DFT results

* Be3In (P-6m2): GGA-PBEsol ΔHf 0.66 eV atom⁻¹